Computed values

Compound & Symmetry & System & Functional & Remark & Result \\
\hline
Ni$_{9}$PtFeMn & P4mm & +2% biaxial strain in the (110) plane & GGA-PBEsol & - & mean density of states in a window of roughly ±0.4 eV centred on E$_{F}$ 1.173 states/eV per atom; degree of spin polarisation around E$_{F}$ -42.23 %; maximum local spin moment 3.332 μB \\
CuNi & Amm2 & - & RPBE & doubtful & mean density of states in a window of roughly ±0.4 eV centred on E$_{F}$ 1.039 states/eV per atom \\
Ti$_{2}$WNbO$_{8}$ & Pm & -1% biaxial strain in the (001) plane & DFT-LDA & - & mean density of states in a window of roughly ±0.4 eV centred on E$_{F}$ 0.400 states/eV per atom; strain energy per atom 1.846 meV atom⁻¹; mean in-plane normal stress in the tension-positive convention -2.843 GPa \\
In4B4As3Sb5 & Pmm2 & +1.5% uniaxial strain along [100], other dimensions held & GGA-PBEsol & - & mean density of states in a window of roughly ±0.4 eV centred on E$_{F}$ 0.197 states/eV per atom; strain energy per atom 1.222 meV atom⁻¹; stress along the uniaxial loading direction (positive for tension) 1.304 GPa \\